MACE-MPA-0 (machine-learned potential) gives the (100) surface of Ni2GaBi (Pmn21) (6.1 Å film) a surface formation energy of 0.97 J/m².